{"formula": "ferroelectric NbLiO3", "case": "vanadium dopant on a niobium site", "xc": "r2SCAN", "nearest-neighbor V-O distance (charge state 0) [angstrom]": 1.73, "Δr(V) from the lattice site, q = 0 [angstrom]": 0.08, "nearest-neighbor V-O distance (charge state -1) [angstrom]": 1.74, "Δr(V) from the lattice site, q = -1 [angstrom]": 0.07, "nearest-neighbor V-O distance (charge state -2) [angstrom]": 1.92, "Δr(V) from the lattice site, q = -2 [angstrom]": 0.09}
{"formula": "hafnon (HfSiO4)", "case": "complex of a fluorine dopant on an oxygen site and a nitrogen dopant on an oxygen site, most stable configuration of each charge state", "xc": "DD-r²SCAN", "remark": "the supercell may bias an open shell's anisotropy; not checked against measurements", "∂E^f/∂ε_biax, (001) plane, tensile ε > 0, q = +1, E_F = VBM [meV/%]": -75, "lowest slope of formation energy vs. tensile strain among defect orientations, uniaxial stress along [100], charge +1, Fermi level at the valence band maximum [meV/%]": -99, "upper limit over orientations of the formation energy vs. tensile strain slope, uniaxial stress along [100], charge +1, Fermi energy at the valence band edge [meV/%]": 28}
{"formula": "rhombohedral Sb2Te3", "case": "iridium dopant on an antimony site, μ_i = μ_i(pure element) for every species", "xc": "rev-vdW-DF2 with HSE06 band edges", "remark": "an unsure finite-size correction; not checked against measurements", "defect formation energy at mid-gap [eV]": 0.44, "ground-state defect charge for E_F − E_V = E_g/2 [e]": 0.00}
{"formula": "Zn substituting for Co at the coincidence interface of Si-terminated CoSi2(111) with Ta-terminated WC-type TaN(0001)", "case": "most stable site, one solute atom per 0.86 nm², matched at 7:12 surface cells, rotated by 10.9°, TaN strained by -2.2% and -2.2%", "xc": "r2SCAN", "remark": "an idealized interface, with no sites tried inside the TaN", "minimum Zn-Si distance from the solute [angstrom]": 2.41, "minimum Zn-Ta distance from the solute [angstrom]": 2.69, "net Bader charge of the Zn solute [e]": -0.07, "Voronoi cell volume of the Zn solute [Å3]": 14.8}
{"formula": "NH2/NH-terminated β-Si3N4(0001) (6.0 and 6.0 nm⁻², respectively)", "case": "reaction N-H* + N-Mg(C5H5)* → (N)2Mg* + CpH (later ligand exchange; following N-H* + MgCp2 → N-Mg(C5H5)* + CpH; the grafted Mg is bonded to one N and two NH2 of the surface), 1.50 nm² surface cell", "xc": "transition-state theory on HSE06-D3(BJ)//r²SCAN+rVV10 with a ωB97M-V cluster correction", "remark": "r2SCAN+rVV10 missed its lab check on barriers; the products lie above the transition state", "base-10 logarithm of the rate constant in s⁻¹ for crossing the activation barrier at 100 °C": -8.3, "base-10 logarithm of the rate constant in s⁻¹ for crossing the activation barrier at 200 °C": -3.8, "base-10 logarithm of the rate constant in s⁻¹ for crossing the activation barrier at 300 °C": -0.9, "base-10 logarithm of the rate constant in s⁻¹ for crossing the activation barrier at 400 °C": 1.2}
{"formula": "a C dangling bond (backed by three Si, a C adatom over a second-layer C) with added F near the interface of SiO2 on the polar faces of 4H-SiC (model 2)", "case": "0.4 Å into the amorphous SiO2 from interface 1, the Si face, (0001), of 4H-SiC against SiO2", "xc": "r2SCAN", "remark": "one site in one model; shallow levels aren't counted; a lower structure may be missing", "stable charge state across the 4H-SiC band gap [e]": 0.00}
{"formula": "wurtzite GaN", "sg": "P63mc", "case": "In on Ga's site next to a vacancy of Ga, charge -2, spin 1/2, about Cs symmetry, nucleus: In with 4 N at 2.07 to 2.17 Å, part of the defect, 2.07 Å from the atom with the most spin", "xc": "DD-PBE0 on HSE06 geometries", "remark": "the isotropic part lacks core polarization", "isotropic part of the ¹¹⁵In hyperfine interaction [MHz]": -152, "anisotropic ¹¹⁵In hyperfine interaction constant b (A∥ = a + 2b) [MHz]": -2.73}
{"formula": "4H-SiC(0001), with one H on each top Si atom", "case": "reaction Si-H* + ZnEt2 → Si-ZnEt* + C2H6 (ligand exchange on a hydrogen-ended surface), 0.98 nm² cell", "xc": "HSE06-D3(BJ)//r²SCAN+rVV10 with a CCSD(T) cluster correction", "remark": "not checked against measurements; on the hexagonally stacked one of this polytype's two terraces", "activation energy from the adsorbed state [eV]": 1.94, "energy of the transition state with respect to the infinitely separated reactants [eV]": 1.41, "backward activation energy from the adsorbed product complex [eV]": 2.55, "maximum rise in energy from any state to a later one on the full reaction and desorption profile [eV]": 1.94}